Relaxed structures from a DFT study of the Ga vacancy at the Ga core of the 30° Shockley partial in GaSb (F-43m)

They can include metastable forms and reference structures, such as a clean host or a free molecule. Learned potentials proposed many of the starting structures, and made any amorphous part.

The defect in the dipole's cell (Ga287Sb288, charge -3), relaxed in r2SCAN:
575
Lattice="23.1983 -21.2788 1.0439 21.9976 21.2788 -0.9209 0 0 17.3492" pbc="T T T"
Sb 13.527 10.182 -0.388
Ga 31.066 11.057 -0.315
Sb 18.617 6.647 -0.197
Sb 26.128 6.627 -0.165
Ga 21.138 7.518 -0.162
Ga 28.624 7.503 -0.224
Sb 21.097 10.171 -0.175
Sb 28.586 10.153 -0.23
Ga 16.065 11.045 -0.248
Ga 23.616 11.029 -0.172
Sb 16.086 13.712 -0.219
Ga 26.092 14.564 -0.164
Sb 23.711 3.095 -0.078
Ga 18.68 3.996 -0.126
Ga 26.208 3.98 -0.106
Sb 23.59 13.69 -0.132
Ga 18.621 14.575 -0.143
Sb 18.669 17.24 -0.053
Sb 26.113 17.228 -0.084
Ga 21.196 18.133 -0.025
Sb 14.016 -0.48 0.15
Ga 23.831 0.446 0.051
Ga 16.459 0.457 0.058
Ga 14.027 -3.144 0.305
Ga 29.069 -3.091 0.263
Sb 31.696 -7.501 0.433
Sb 34.235 -3.879 0.433
Ga 11.596 -6.834 0.501
Ga 34.221 -6.567 0.535
Sb 11.62 -4.218 0.509
Sb 9.068 -7.588 0.64
Ga 6.598 -3.146 0.774
Ga 36.788 -3.045 0.93
Sb 6.646 -0.461 0.936
Ga 4.209 0.472 1.049
Sb 44.602 -0.47 1.185
Ga 42.128 0.436 1.248
Sb 4.563 3.118 1.306
Sb 36.942 -0.396 1.407
Ga 7.117 3.987 1.375
Sb 7.177 6.651 1.478
Ga 37.319 4.052 1.622
Sb 37.354 6.692 1.658
Ga 9.716 7.501 1.691
Sb 12.36 3.047 1.831
Sb 34.834 3.218 1.825
Ga 32.357 7.562 1.796
Sb 32.336 10.201 1.827
Ga 12.264 11.094 1.754
Ga 14.869 3.981 1.95
Sb 14.82 6.64 1.863
Sb 29.886 6.635 1.937
Sb 17.331 10.179 1.94
Sb 10.362 -0.679 2.007
Ga 29.949 3.983 2.003
Sb 22.381 6.64 2.027
Ga 17.346 7.521 1.964
Ga 24.891 7.514 2.013
Sb 24.834 10.162 2.015
Ga 19.865 11.035 2.019
Ga 27.335 11.018 1.955
Sb 19.854 13.699 2.037
Sb 27.318 13.675 1.996
Sb 32.524 -0.437 2.131
Sb 19.948 3.104 2.07
Sb 27.464 3.094 2.069
Ga 22.453 3.992 2.081
Ga 22.377 14.563 2.076
Sb 22.405 17.231 2.143
Ga 24.909 18.133 2.121
Sb 25.132 -0.444 2.212
Ga 27.626 0.445 2.167
Ga 20.097 0.457 2.242
Sb 17.61 -0.442 2.289
Ga 12.729 0.437 2.263
Sb 20.265 -18.172 2.383
Ga 22.767 -17.268 2.35
Sb 22.831 -14.609 2.43
Ga 25.341 -13.721 2.441
Ga 22.826 -6.632 2.439
Sb 22.768 -3.978 2.37
Ga 17.748 -3.095 2.395
Ga 25.272 -3.094 2.373
Ga 17.846 -13.707 2.495
Sb 17.849 -11.056 2.521
Sb 25.365 -11.062 2.472
Ga 20.346 -10.171 2.473
Ga 27.882 -10.182 2.519
Sb 20.325 -7.517 2.455
Sb 27.877 -7.522 2.492
Ga 15.303 -6.661 2.536
Sb 15.268 -4.006 2.482
Sb 30.356 -3.977 2.477
Ga 32.87 -3.054 2.53
Ga 30.396 -6.636 2.574
Ga 10.324 -3.271 2.617
Sb 32.944 -11.096 2.683
Ga 12.84 -10.226 2.659
Sb 12.826 -7.582 2.694
Sb 35.487 -7.504 2.74
Ga 34.816 0.704 2.66
Ga 7.808 -6.731 2.831
Sb 7.832 -4.082 2.891
Ga 38.03 -6.666 2.987
Ga 8.102 0.446 2.998
Sb 38.077 -4.001 3.072
Ga 40.632 -3.143 3.174
Sb 3.05 -0.469 3.223
Ga 0.577 0.447 3.29
Sb 40.897 -0.481 3.403
Ga 38.432 0.386 3.504
Sb 8.427 3.065 3.529
Sb 38.542 3.082 3.733
Ga 36.106 7.558 3.846
Ga 10.994 3.884 3.923
Sb 10.995 6.576 3.892
Ga 33.626 4.171 3.985
Sb 33.586 6.778 3.981
Ga 13.52 7.501 4.007
Sb 13.526 10.18 3.95
Ga 31.07 11.043 4.02
Ga 28.625 7.525 4.107
Sb 28.58 10.17 4.126
Ga 16.06 11.05 4.105
Sb 16.08 13.719 4.127
Sb 16.155 3.097 4.162
Sb 31.208 3.094 4.159
Ga 18.673 3.993 4.22
Ga 26.207 3.996 4.231
Sb 18.616 6.644 4.15
Sb 26.133 6.642 4.191
Ga 21.136 7.536 4.204
Sb 21.116 10.187 4.2
Sb 23.593 13.668 4.241
Ga 18.62 14.569 4.231
Ga 26.09 14.558 4.201
Ga 31.28 0.415 4.309
Sb 23.716 3.104 4.264
Ga 23.678 10.985 4.28
Sb 18.652 17.236 4.302
Sb 26.148 17.23 4.259
Ga 21.176 18.13 4.335
Sb 21.395 -0.438 4.398
Sb 28.808 -0.449 4.393
Ga 16.29 0.454 4.428
Ga 23.881 0.458 4.373
Sb 23.998 -18.164 4.512
Ga 26.518 -17.261 4.527
Ga 21.506 -3.089 4.528
Sb 13.789 -0.475 4.545
Ga 19.025 -17.275 4.571
Sb 19.083 -14.614 4.644
Sb 26.592 -14.602 4.614
Ga 21.581 -13.721 4.608
Sb 21.595 -11.062 4.639
Ga 24.101 -10.176 4.637
Sb 24.086 -7.52 4.618
Ga 19.069 -6.637 4.626
Ga 26.598 -6.642 4.645
Sb 19.015 -3.985 4.561
Sb 26.543 -3.988 4.566
Ga 13.998 -3.126 4.646
Ga 29.053 -3.093 4.607
Ga 29.117 -13.722 4.68
Sb 29.155 -11.057 4.702
Ga 16.597 -10.18 4.701
Sb 16.577 -7.53 4.69
Sb 14.113 -11.086 4.796
Ga 31.684 -10.178 4.825
Sb 31.702 -7.5 4.768
Ga 11.527 -6.661 4.849
Sb 34.254 -3.882 4.768
Ga 34.229 -6.569 4.869
Sb 11.514 -3.987 4.864
Sb 9.057 -7.584 4.985
Ga 6.652 -3.158 5.11
Ga 36.831 -3.089 5.248
Sb 6.911 -0.486 5.215
Ga 34.905 0.698 5.173
Ga 4.411 0.447 5.341
Sb 44.516 -0.47 5.559
Ga 42.041 0.44 5.637
Sb 4.591 3.109 5.633
Sb 37.188 -0.467 5.69
Ga 7.133 3.981 5.694
Sb 7.189 6.647 5.803
Ga 37.346 4.058 5.918
Sb 37.362 6.696 5.992
Ga 9.723 7.5 6.022
Sb 34.876 3.197 6.074
Ga 12.263 11.096 6.091
Sb 12.318 3.025 6.187
Sb 14.804 6.622 6.205
Ga 32.338 7.576 6.182
Sb 32.324 10.212 6.189
Ga 14.845 3.958 6.294
Ga 29.934 3.998 6.303
Sb 29.866 6.649 6.281
Ga 17.331 7.516 6.305
Ga 24.888 7.649 6.33
Sb 17.338 10.172 6.272
Ga 27.206 10.971 6.279
Sb 32.75 -0.378 6.411
Sb 19.958 3.11 6.405
Sb 27.451 3.102 6.411
Ga 22.455 4.023 6.418
Sb 22.4 6.666 6.38
Ga 19.892 10.986 6.446
Sb 27.295 13.645 6.361
Sb 19.889 13.669 6.37
Ga 24.911 18.142 6.449
Ga 20.124 0.464 6.538
Ga 27.575 0.452 6.55
Ga 22.431 14.537 6.501
Sb 22.418 17.214 6.471
Sb 17.644 -0.445 6.559
Sb 25.096 -0.446 6.578
Sb 24.693 10.263 6.605
Sb 20.249 -18.169 6.727
Ga 22.756 -17.265 6.693
Sb 22.765 -3.979 6.713
Ga 17.749 -3.098 6.719
Ga 25.267 -3.094 6.714
Sb 22.825 -14.606 6.77
Ga 17.852 -13.704 6.827
Ga 25.335 -13.713 6.781
Sb 25.367 -11.054 6.81
Ga 20.347 -10.17 6.813
Sb 20.322 -7.516 6.799
Sb 27.887 -7.511 6.828
Ga 22.823 -6.633 6.781
Sb 15.27 -4.01 6.802
Sb 30.379 -3.954 6.807
Ga 12.557 0.419 6.765
Sb 17.85 -11.053 6.861
Ga 27.885 -10.173 6.859
Ga 15.307 -6.664 6.861
Ga 30.41 -6.62 6.907
Ga 32.899 -3.014 6.851
Sb 32.945 -11.097 7.02
Ga 12.832 -10.228 6.963
Sb 12.828 -7.586 6.96
Sb 35.483 -7.502 7.081
Ga 10.288 -3.269 7.143
Ga 7.772 -6.75 7.175
Ga 38.023 -6.663 7.339
Sb 7.804 -4.103 7.265
Sb 38.059 -3.995 7.44
Ga 40.609 -3.131 7.526
Sb 3.106 -0.459 7.484
Ga 7.929 0.475 7.503
Ga 0.633 0.452 7.567
Sb 10.281 -0.673 7.755
Sb 40.774 -0.46 7.799
Ga 38.29 0.477 7.942
Sb 8.389 3.089 7.886
Sb 38.514 3.139 8.085
Sb 10.985 6.582 8.234
Ga 36.102 7.564 8.181
Ga 10.973 3.896 8.272
Ga 33.638 4.011 8.296
Sb 33.619 6.667 8.303
Ga 13.513 7.503 8.343
Sb 13.524 10.181 8.286
Sb 28.544 10.173 8.445
Ga 16.062 11.039 8.426
Ga 31.027 11.052 8.36
Sb 16.175 3.097 8.495
Sb 31.172 3.125 8.482
Ga 18.679 4.014 8.549
Sb 18.636 6.661 8.477
Sb 26.095 6.659 8.511
Ga 28.589 7.527 8.451
Ga 21.119 7.66 8.513
Sb 21.403 10.285 8.495
Sb 16.095 13.708 8.455
Ga 25.951 14.54 8.512
Ga 18.639 14.562 8.532
Ga 31.406 0.483 8.553
Sb 23.711 3.104 8.597
Ga 26.199 4.02 8.568
Sb 23.594 13.362 8.553
Sb 18.676 17.232 8.622
Sb 26.11 17.21 8.593
Sb 21.341 -0.438 8.747
Sb 28.912 -0.44 8.688
Ga 16.457 0.46 8.732
Ga 23.829 0.458 8.725
Ga 21.201 18.138 8.651
Sb 24.01 -18.161 8.84
Sb 14.015 -0.481 8.824
Ga 19.02 -17.268 8.917
Ga 26.529 -17.262 8.852
Sb 26.598 -14.604 8.942
Ga 21.578 -13.719 8.948
Sb 19 -3.981 8.901
Sb 26.554 -3.978 8.9
Ga 21.493 -3.088 8.866
Ga 29.068 -3.088 8.937
Sb 19.078 -14.609 8.985
Ga 29.125 -13.732 9.01
Sb 21.599 -11.061 8.977
Sb 29.157 -11.064 9.037
Ga 16.583 -10.184 9.039
Ga 24.105 -10.173 8.976
Sb 16.56 -7.531 9.031
Sb 24.094 -7.516 8.954
Ga 19.053 -6.636 8.966
Ga 26.606 -6.634 8.98
Ga 14.024 -3.145 8.98
Sb 14.088 -11.065 9.132
Sb 31.696 -7.501 9.107
Sb 34.235 -3.879 9.108
Ga 31.683 -10.18 9.161
Ga 11.585 -6.836 9.176
Ga 34.22 -6.567 9.209
Sb 11.618 -4.22 9.184
Sb 9.059 -7.591 9.315
Ga 6.583 -3.146 9.448
Ga 36.789 -3.046 9.604
Sb 6.645 -0.461 9.613
Ga 4.21 0.477 9.724
Sb 44.6 -0.466 9.859
Ga 42.129 0.441 9.922
Sb 4.563 3.121 9.981
Ga 7.118 3.989 10.05
Sb 36.941 -0.397 10.081
Sb 7.178 6.652 10.153
Ga 37.318 4.053 10.296
Sb 37.352 6.693 10.331
Ga 9.716 7.501 10.366
Sb 24.672 10.262 10.383
Ga 12.263 11.094 10.426
Sb 12.358 3.045 10.506
Sb 34.833 3.218 10.498
Sb 14.818 6.64 10.536
Ga 32.345 7.564 10.472
Sb 32.324 10.203 10.494
Ga 19.899 10.999 10.547
Ga 14.866 3.982 10.621
Sb 29.872 6.643 10.603
Ga 17.341 7.528 10.62
Sb 17.344 10.183 10.603
Ga 27.197 10.979 10.626
Sb 27.299 13.654 10.628
Ga 22.427 14.554 10.603
Sb 10.359 -0.681 10.682
Sb 19.952 3.109 10.738
Sb 27.458 3.1 10.735
Ga 22.451 4.022 10.748
Ga 29.942 3.992 10.678
Sb 22.398 6.663 10.661
Ga 24.886 7.653 10.689
Sb 19.888 13.678 10.697
Sb 32.523 -0.437 10.804
Ga 27.623 0.451 10.841
Sb 22.408 17.222 10.81
Ga 24.902 18.139 10.778
Sb 25.131 -0.443 10.883
Ga 12.726 0.436 10.936
Ga 20.097 0.464 10.915
Ga 22.766 -17.265 11.025
Sb 22.768 -3.978 11.043
Ga 25.271 -3.092 11.047
Sb 17.61 -0.441 10.962
Sb 20.264 -18.169 11.057
Sb 22.831 -14.607 11.104
Ga 25.341 -13.721 11.116
Sb 25.366 -11.061 11.147
Ga 20.345 -10.171 11.147
Sb 20.325 -7.517 11.13
Ga 22.826 -6.631 11.113
Sb 30.356 -3.976 11.15
Ga 17.746 -3.094 11.069
Ga 17.845 -13.707 11.169
Sb 17.848 -11.056 11.194
Ga 27.882 -10.182 11.193
Sb 27.877 -7.522 11.166
Ga 15.301 -6.662 11.21
Ga 30.396 -6.636 11.249
Sb 15.267 -4.006 11.156
Ga 32.87 -3.054 11.203
Ga 12.831 -10.226 11.334
Ga 10.318 -3.273 11.29
Ga 34.815 0.704 11.332
Sb 32.943 -11.096 11.359
Sb 12.824 -7.582 11.366
Sb 35.488 -7.504 11.413
Ga 7.779 -6.738 11.497
Sb 7.828 -4.087 11.559
Ga 38.031 -6.668 11.652
Sb 38.079 -4.002 11.745
Ga 8.102 0.449 11.67
Ga 40.635 -3.142 11.839
Sb 3.051 -0.465 11.897
Ga 0.579 0.451 11.962
Sb 40.897 -0.481 12.076
Ga 38.432 0.386 12.177
Sb 8.428 3.067 12.205
Sb 38.542 3.082 12.407
Ga 36.105 7.558 12.52
Ga 10.995 3.885 12.597
Sb 10.996 6.577 12.568
Sb 33.585 6.777 12.65
Sb 13.528 10.181 12.624
Ga 33.625 4.17 12.659
Ga 13.521 7.503 12.677
Ga 23.678 10.989 12.724
Ga 31.063 11.043 12.689
Sb 16.155 3.098 12.834
Sb 31.208 3.093 12.828
Sb 18.616 6.645 12.808
Sb 26.13 6.639 12.824
Ga 21.137 7.536 12.823
Ga 28.622 7.525 12.786
Sb 21.116 10.187 12.798
Sb 28.57 10.171 12.756
Ga 16.063 11.052 12.752
Sb 16.08 13.721 12.795
Sb 23.59 13.671 12.839
Ga 18.621 14.571 12.847
Ga 26.088 14.56 12.818
Sb 23.716 3.102 12.924
Ga 18.673 3.993 12.885
Ga 26.207 3.995 12.902
Sb 26.148 17.232 12.916
Ga 31.28 0.414 12.983
Ga 23.881 0.456 13.045
Sb 18.653 17.237 12.97
Ga 21.174 18.137 12.982
Sb 28.808 -0.45 13.064
Sb 21.395 -0.439 13.069
Ga 16.29 0.454 13.1
Sb 23.997 -18.161 13.187
Ga 19.023 -17.273 13.245
Ga 26.518 -17.26 13.202
Sb 19.015 -3.985 13.235
Sb 26.543 -3.988 13.24
Ga 21.506 -3.089 13.202
Sb 13.789 -0.475 13.218
Sb 19.082 -14.613 13.318
Sb 26.592 -14.602 13.289
Ga 21.581 -13.721 13.282
Sb 21.596 -11.062 13.313
Ga 24.101 -10.177 13.311
Sb 24.086 -7.52 13.292
Ga 19.068 -6.638 13.3
Ga 26.598 -6.642 13.319
Ga 13.998 -3.126 13.32
Ga 29.052 -3.093 13.281
Ga 29.117 -13.722 13.355
Sb 29.155 -11.056 13.377
Ga 16.596 -10.18 13.374
Sb 16.576 -7.53 13.364
Sb 31.702 -7.5 13.443
Sb 34.254 -3.882 13.441
Sb 14.112 -11.087 13.467
Ga 31.684 -10.178 13.5
Ga 11.527 -6.661 13.521
Ga 34.229 -6.569 13.542
Sb 11.514 -3.987 13.535
Sb 9.055 -7.584 13.644
Ga 6.652 -3.157 13.774
Ga 34.905 0.696 13.845
Ga 36.831 -3.089 13.918
Sb 6.911 -0.485 13.888
Ga 4.411 0.449 14.013
Sb 44.515 -0.466 14.231
Ga 42.04 0.441 14.309
Sb 4.591 3.11 14.308
Sb 37.188 -0.468 14.363
Ga 7.133 3.981 14.369
Sb 7.189 6.647 14.479
Ga 37.347 4.057 14.592
Sb 34.877 3.195 14.747
Sb 37.363 6.695 14.664
Ga 9.723 7.501 14.697
Ga 12.266 11.096 14.763
Sb 12.32 3.027 14.862
Sb 14.807 6.624 14.879
Sb 29.878 6.64 14.945
Ga 32.349 7.573 14.856
Sb 17.327 10.171 14.938
Sb 32.329 10.209 14.852
Ga 14.849 3.958 14.966
Ga 29.939 3.988 14.977
Sb 22.384 6.639 15.013
Ga 17.337 7.511 14.961
Ga 24.893 7.513 15.004
Sb 24.831 10.161 14.979
Ga 19.863 11.03 14.973
Ga 27.333 11.014 14.954
Sb 19.859 13.693 15.029
Sb 27.312 13.671 14.991
Ga 22.382 14.564 15.026
Sb 32.751 -0.38 15.084
Sb 19.954 3.104 15.074
Sb 27.456 3.092 15.077
Ga 22.457 3.992 15.085
Sb 22.414 17.232 15.132
Ga 24.919 18.139 15.104
Sb 17.644 -0.447 15.232
Sb 25.097 -0.448 15.25
Ga 27.577 0.444 15.224
Ga 20.124 0.457 15.211
Sb 20.248 -18.168 15.4
Ga 22.755 -17.265 15.367
Sb 22.825 -14.607 15.445
Sb 22.764 -3.98 15.386
Ga 17.75 -3.1 15.393
Ga 25.267 -3.097 15.388
Ga 12.56 0.42 15.438
Ga 17.853 -13.704 15.501
Ga 25.334 -13.713 15.456
Sb 17.851 -11.054 15.534
Sb 25.366 -11.054 15.485
Ga 20.347 -10.17 15.488
Ga 27.884 -10.173 15.533
Sb 20.322 -7.517 15.474
Sb 27.887 -7.511 15.503
Ga 15.309 -6.665 15.535
Ga 22.823 -6.634 15.455
Sb 15.27 -4.01 15.476
Sb 30.38 -3.955 15.481
Ga 32.899 -3.016 15.525
Ga 12.837 -10.229 15.635
Sb 12.829 -7.587 15.631
Ga 30.41 -6.62 15.581
Sb 32.946 -11.097 15.695
Sb 35.483 -7.502 15.755
Ga 7.802 -6.741 15.842
Ga 10.294 -3.266 15.815
Sb 7.808 -4.096 15.933
Ga 38.022 -6.66 16.004
Sb 38.057 -3.994 16.114
Ga 40.607 -3.13 16.19
Sb 3.107 -0.461 16.157
Ga 0.631 0.45 16.24
Ga 7.93 0.474 16.175
Sb 10.284 -0.671 16.429
Sb 40.774 -0.461 16.472
Ga 38.289 0.476 16.616
Sb 8.39 3.088 16.561
Sb 38.514 3.138 16.759
Ga 10.974 3.897 16.947
Sb 10.987 6.584 16.909
Ga 36.108 7.563 16.855
Ga 33.643 4.007 16.97
Sb 33.626 6.664 16.977
Ga 13.517 7.504 17.018
Ga 31.409 0.478 17.228
Sb 16.174 3.095 17.171
Sb 31.177 3.119 17.156
Sb 21.34 -0.441 17.421
Sb 28.914 -0.444 17.363
Sb 24.01 -18.164 17.515
Ga 26.529 -17.264 17.527
Ga 21.493 -3.091 17.541
Ga 19.02 -17.27 17.591
Sb 26.597 -14.605 17.617
Ga 21.578 -13.72 17.623
Sb 24.094 -7.517 17.629
Ga 19.054 -6.636 17.64
Sb 19 -3.982 17.575
Sb 26.554 -3.979 17.575
Sb 19.078 -14.61 17.66
Ga 29.124 -13.732 17.685
Sb 21.599 -11.061 17.651
Sb 29.156 -11.064 17.712
Ga 16.586 -10.184 17.712
Ga 24.104 -10.174 17.651
Sb 16.56 -7.531 17.705
Ga 26.606 -6.635 17.655
Sb 14.092 -11.066 17.805
Ga 31.682 -10.18 17.835
